Computed values

Calculations on Al₃Ni₂ in Cmmm, orthorhombic with EAM (force field) (remark: doubtful: it relaxed to a cell whose proportions differ from the given one's by over 8%) yield a mean atomic volume of 15 A^3/atom.

With PBEsol, we obtain for ordered Sr₁.₅Ca₀.₅Pt₃Zn in R3m, rhombohedral a mean atomic volume of 19 A^3/atom.

Calculations on Li₂Na₂O₄Sn in C2/m, monoclinic with HSE06+BSE yield a lowest direct exciton binding energy of 0.680 eV, a photon energy of the first optically allowed exciton resonance of 3.188 eV and a n_BSE(589 nm) of 1.842.

With HSEsol, we obtain for HfSSe₅Sn₂ in P3m1, trigonal a theoretical electronic band gap of 1.0 eV.